Calculated properties

At the r2SCAN level, a neutral Sn interstitial in monoclinic ordered Sn0.5Si2.5N4 (Pm) (28-atom cell) shows a maximum host-atom displacement of 0.932 Å.
At the PBEsol level, neutral C in an interstitial position in orthorhombic H2ScTa (Pmmm) (32-atom cell) shows a maximum host-atom displacement of 0.196 Å.
At the r2SCAN level, neutral F in an interstitial position in rhombohedral ordered Mg0.2Zn0.8S0.8Se0.2 (R3m) (30-atom cell) shows a maximum host-atom displacement of 0.317 Å.
According to PBE+D3(BJ), neutral H in an interstitial position in hexagonal Mo3NbS8 (P-6m2) (36-atom cell) has a maximum host-atom displacement of 0.092 Å.
At the PBEsol level, a neutral W interstitial in WO3 (Pm-3m) (32-atom cell) shows a maximum host-atom displacement of 0.134 Å.
At the PBE level, a neutral F interstitial in Ge3N4 (I-43d) (28-atom cell) shows a maximum host-atom displacement of 0.241 Å.
According to PBE, neutral O in an interstitial position in tetragonal HfN (I4/mmm) (under +0.75% of biaxial strain in the (001) plane, 32-atom cell) has a maximum host-atom displacement of 0.304 Å.
At the PBE level, neutral H in an interstitial position in tetragonal Ge2HfO8Sn (I-4) (24-atom cell) shows a maximum host-atom displacement of 0.251 Å.